Simulation summary

[DFT-r2SCAN] low-density amorphous InGaZnO4 (5.24 g/cm³), O atom (bonded to 1 In, 1 Ga and 1 Zn; 3.90 Å from the defect) at interstitial H (charge -1; as a hydroxyl; nearest metals In at 2.5 Å, In at 2.7 Å, Zn at 2.8 Å, In at 2.8 Å and In at 3.1 Å) (remark: not checked against measurements; a learned potential made the glass; metals trap two of the electrons, and in HSE06 such forms are almost never as stable as charge +1; includes a lasting rearrangement of the glass; without the cell's charged background, about 0.2 eV higher per unit of positive charge; with the core hole its sign may differ): initial-state contribution to the O 1s binding energy shift from the average over O atoms in the defect-free film = -0.20 eV, initial-state contribution to the O 1s binding energy shift, referenced to the same atom with no defect present = -0.21 eV